- MnRh2Al3 (P4/mmm): PET-OMat-S (machine-learned potential) lowest zone-center optical phonon frequency (negative if imaginary) 114.3 1/cm